crystal & space group & system & method & remark & result \\
\hline
Ge7Si & R3 & +0.75% shear strain between [0001] and [1-100] & AM05 & - & DOS within ~0.2 eV of E$_{F}$ 0.149 states/eV per atom \\
BaCrSb2 & I4/mmm & - & GGA-PBEsol & - & formation energy -0.4 eV per atom \\
Bi1 Dy1 Pd1 & F$\bar{4}$3m, No. 216 & - & GGA-PBE & not the ground state & formation energy -0.9 eV per atom \\
Al6 Ga1 P7 & R3m, No. 160 & +3% uniaxial deformation along [1$\bar{1}$00] & revPBE & - & V/N 22 Å³/atom \\
TaNbCo4 & F-43m & - & PET-OMat-S (machine-learned potential) & - & V/N 13 Å³/atom \\
Ag2ZnSiSe4 & P-3m1 & - & LDA & - & DOS within ~0.2 eV of E$_{F}$ 0.414 states/eV per atom \\
In1 N4 Sc3 & P2$_{1}$/m, No. 11 & - & PET-OMat-S (machine-learned potential) & - & V/N 12 Å³/atom \\
Ba2 O9 Sr1 Ti3 & Cmm2, No. 35 & - & GGA-PBEsol & - & V/N 12 Å³/atom \\